First-principles data

When Ag substituting for Zn (site 2 of 2) in CaAu6Zn6 intermetallic [C2/m, #12] (1 of 12 replaced) is calculated with PET-OMat-S (machine-learned potential), the substitution energy is 0.36 eV. When Al1 As4 In5 P2 [P1, #1] is calculated with DFT-PBEsol, the hole mass (harmonic mean over directions) is 0.090 m_e and the energy of mixing from In5AlAs6 and In5AlP6 in the R3 structure is 3.699 meV/atom. We ran DFT-PBEsol on the (100) surface of Hf2WSi2 [P4/mbm] (6.6 Å film) and found that its density of states within about 0.2 eV of the Fermi level is 0.907 states/eV per atom. When Hf4AlGaS [P-1] is calculated with PET-OMAD-S (machine-learned potential), the shear modulus (Hill average) is 63.54 GPa, the Young's modulus (Hill average) is 162.0 GPa, the highest zone-centre vibration of the computed cell is 405.4 cm⁻¹, the energy of mixing from Hf4Ga2S and Hf4Al2S in the C2/m structure is 0.820 meV/atom, the Poisson's ratio (Hill average) is 0.275 and the longitudinal speed of sound in a polycrystal is 4.361 km/s. We ran r²SCAN+rVV10 on HfZr3Co4Ni4Zn4 [P-43m] and found that its volume is 13.4 Å³/atom. When TlCdSbCl6 [P312] is calculated with DFT-HSE06, the computed smallest direct gap is 3.980 eV. We ran DFT-HSE06 on a (110)-oriented surface of Co2NiCu2 intermetallic [I4mm, #107] (5.2 Å slab) and found that its computed band gap is 0.00 eV. We ran DFT-PBEsol on a (11-20)-oriented surface of potassium lead tin arsenide K2PbSnAs2 [P3m1, #156] (6.3 Å slab) and found that its electron affinity is 2.87 eV. When a (11-20)-oriented surface of actinium thallium selenide AcTlSe2 [R-3m, #166] (11.3 Å slab) is calculated with DFT-PBEsol, the surface energy is 0.62 J/m2. When a neutral La-on-Y antisite defect (site 1 of 2) in lanthanum yttrium arsenide LaY3As4 [Cmmm, #65] (cell size N_atoms = 32) is calculated with DFT-r2SCAN, the mean outward shift of the defect site's first shell of neighbours is 0.067 Å and the largest shift of a host atom is 0.073 Å. We ran r²SCAN+rVV10 on a neutral Al interstitial in Sr2Zn7Al [P-4m2] (30-atom cell, from the pure elements) and found that its defect formation energy is 1.07 eV. We ran DFT-r2SCAN on Fe substituting for Co (8-fold site) in MnCo4Ga3 intermetallic [R-3m, #166] (1 of 16 replaced) (remark: doubtful) and found that its net spin moment of the cell is 23.4 μB and its largest spin moment on one atom is 3.371 μB. When a neutral Te vacancy (next to 2 Ge and 3 Sb) in Ge1 Sb1 Sc1 Te4 [P1, #1] (cell size N_atoms = 28) is calculated with HSE12, the computed widest gap near the Fermi level is 0.556 eV and the computed gap between filled and empty levels is 0.556 eV. When a (001)-oriented surface of strontium calcium oxide Sr4CaO5 [I4/m, #87] (5.1 Å slab) is calculated with DFT-r2SCAN, the ionization energy is 3.60 eV. When Ba1 H4 S2 Sr3 [Cm, #8] is calculated with DFT-HSE06 (remark: doubtful: it includes the strain energy of another functional's geometry), the energy of mixing from Ba2SH2 and Sr2SH2 in the P-3m1 structure is 10.66 meV/atom. When a slab cut parallel to the (10-10) plane of Bi5 Ge1 Pt3 (film thickness ~11 Å, plane indexed on the ordered lattice) is calculated with TASK, the density of states within about 0.2 eV of the Fermi level is 0.489 states/eV per atom. When Co substituting for Mg in MgY2N [P63/mmc] (1 in 8) is calculated with r²SCAN+rVV10, the density of states within about 0.4 eV of the Fermi level is 0.622 states/eV per atom, the spin polarisation near the Fermi level is -3.53 %, the net spin moment of the cell is 5.901 μB and the largest spin moment on one atom is 2.013 μB. When As1 Hf1 P1 [P4/nmm, #129] is calculated with DFT-r2SCAN, the volume is 17.4 Å³/atom. We ran optB86b-vdW on a neutral Ge vacancy in Ge1 Si6 Sn1 [Pmm2, #25] (32-atom supercell, elemental reference states) (remark: doubtful: it includes the strain energy of another functional's geometry) and found that its defect formation energy is 3.18 eV. We ran DFT-HSE06 on Bi substituting for Te in rubidium gadolinium telluride RbGdTe4 [P4/nbm, #125] (1 of 16 replaced) and found that its computed widest gap near the Fermi level is 0.217 eV and its computed gap between filled and empty levels is 0.000 eV. We ran DFT-HSE06 on Co4 Cu1 Fe1 Pd1 Pt5 [Pm, #6] (remark: doubtful: the cell isn't fully relaxed) and found that its volume is 14.1 Å³/atom. We ran DFT-r2SCAN on BaCa6Mg2 [P4/mmm] and found that its density of states within about 0.4 eV of the Fermi level is 1.096 states/eV per atom. We ran PET-MAD-S 1.6 (machine-learned potential) on Cd6 S5 Te1 [C2, #5] (remark: without LO-TO splitting) and found that its top optical phonon is 287 cm-1. We ran DFT-HSE06 on Ag substituting for Nb in NbIr3 [Pm-3m] (12.5% Ag) and found that its density of states within about 0.4 eV of the Fermi level is 0.351 states/eV per atom.